Computed values

When the reaction O-H* + Mo(NtBu)2(NMe2)2 → O-Mo(NtBu)(NHtBu)(NMe2)2* (Mo(NtBu)2(NMe2)2 = bis(tert-butylimido)bis(dimethylamido)molybdenum) on SiOCH, modeled as methylated amorphous SiO2 with 2.8 Si-CH3 and 1.4 OH per nm² (in-plane cell area 1.45 nm²) is calculated with ωB97M-V//r2SCAN+rVV10 (remark: not checked against measurements; one patch of a glass that a learned potential made; the slab may have a lower form), the reaction energy (from the separated reactants to the adsorbed products) is -1.34 eV. When SiH4* dissociation to SiH3* + H* on Cl/Rh(111) with 4.0 Cl atoms/nm² (slab cell with a surface area of 1.01 nm²) is calculated with r2SCAN+rVV10//rev-vdW-DF2 (remark: not checked against measurements; an adsorbed state may be short-lived; it may split as it lands; the slab's lower magnetic state isn't used), the reaction energy (each species adsorbed separately) is -2.14 eV. We ran optB88-vdW//r2SCAN+rVV10 on the reaction BuPO3H2 → O2P(OH)Bu* + H* (by O-H scission; BuPO3H2 = butylphosphonic acid) on clean W(110) (in-plane cell area 1.13 nm²) (remark: not checked against measurements) and found that its reaction energy (from the separated reactants to the adsorbed products, with the surface annealed) is -3.48 eV. We ran optB88-vdW//rev-vdW-DF2 on the reaction Ir(acac)3* + O* → Ir(acac)2* + CH3C(O)2CHC(CH3)O* on Ir(211) (acac: acetylacetonate) (remark: this method puts whole depositions too far uphill) and found that its reaction energy (each species adsorbed separately) is -1.84 eV.